First-principles data

Calculations on tetragonal Pd5AuIn2 (space group I4/mmm) with DFT (r2SCAN) yield a calculated E_gap of 0.00 eV.

With DFT (r2SCAN), we obtain for Sc2GaAl (space group P4/mmm) a ΔHf of -0.55 eV/atom.

With DFT (r2SCAN), we obtain for orthorhombic ScRuB4 (space group Cmmm) a Ru NQCC (absolute value) of 29.1 MHz and a highest pure quadrupole resonance frequency of ruthenium of 8.62 MHz.

With DFT (r2SCAN), we obtain for trigonal Au2Zn3 (space group P-3m1) a plasma frequency of 7.70 eV, a root-mean-square Fermi velocity of 11.6 ×10⁵ m/s, a resistivity–mean free path product (ρλ) of 9.95 ×10⁻¹⁶ Ω m², a lowest Drude plasma frequency of 7.22 eV, a maximum plasma frequency of 7.93 eV and a ρλ along the most favorable axis of 9.60 ×10⁻¹⁶ Ω m².